YAgOS [Pcca] by DFT (r2SCAN) (remark: has imaginary modes; without LO-TO splitting) => ω_max(Γ) 613 cm⁻¹
Mg2ZnAs2 [P3m1] by DFT (r2SCAN) => frequency of the highest polar LO mode 317 cm⁻¹
CaTiTeO6 [P-31c], at 600 K by DFT (r2SCAN) => a-axis lattice thermal conductivity 4.2 W/(m K), κL along b 4.2 W/(m K), κL along c 2.2 W/(m K)
KLiPO3F·H2O [P2_1/c, monoclinic], free carriers (electrons) by HSE06 + spin-orbit coupling => S (300 K, doping 1e+18 cm⁻³) -414 μV/K, S (300 K, doping 1e+19 cm⁻³) -222 μV/K, S (300 K, doping 1e+20 cm⁻³) -74 μV/K
ZnIn2Te2Se2 [P1, triclinic] by r²SCAN+rVV10 => V/N 30 Å³/atom
Hf2N2Se [P6_3/mmc, hexagonal] by DFT (r2SCAN) => high-frequency dielectric constant ε∞ 8.58, phonon contribution to the static permittivity 12.5, RI 2.93, birefringence 0.118, reflectance R (hν < Eg) 0.241, αe 12.8 Å³ per formula unit
CsGdHgSe3 [Cmcm] by r²SCAN+rVV10 => square root of the a-axis mean-square displacement of Cs at 298 K 0.144 angstrom, rms displacement u_rms of Cs along [010] at T = 298 K 0.133 angstrom, root-mean-square displacement of cesium along the c axis at 298 K 0.180 angstrom, square root of the a-axis mean-square displacement of Gd at 298 K 0.095 angstrom, rms displacement u_rms of Gd along [010] at T = 298 K 0.125 angstrom, root-mean-square displacement of gadolinium along the c axis at 298 K 0.099 angstrom
SrSn2As2 [R-3m, rhombohedral] by r²SCAN + spin-orbit coupling (remark: The undoped crystal's own electrons and holes change the coefficient by 10 μV/K or more up to 10¹⁹ per cm³ at 300 K, up to 10²⁰ at 600 K and up to 10²⁰ at 900 K, and the second set's often at heavier doping and lower temperature too. Those values, of which some even have their sign reversed, hang on the gap, and on giving electrons and holes the same relaxation time. r2SCAN usually makes a gap too narrow. HSE06 gives these bands a gap of 0.03 eV) => a-axis electrical conductivity per relaxation time σ/τ of the undoped material at 300 K 0.93 ×10¹⁸ per Ω m s, a-axis electrical conductivity per relaxation time σ/τ of the undoped material at 600 K 4.8 ×10¹⁸ per Ω m s, a-axis electrical conductivity per relaxation time σ/τ of the undoped material at 900 K 11 ×10¹⁸ per Ω m s, ratio of c-axis electrical conductivity to relaxation time at 300 K without doping 0.44 ×10¹⁸ per Ω m s, ratio of c-axis electrical conductivity to relaxation time at 600 K without doping 2.1 ×10¹⁸ per Ω m s, ratio of c-axis electrical conductivity to relaxation time at 900 K without doping 4.7 ×10¹⁸ per Ω m s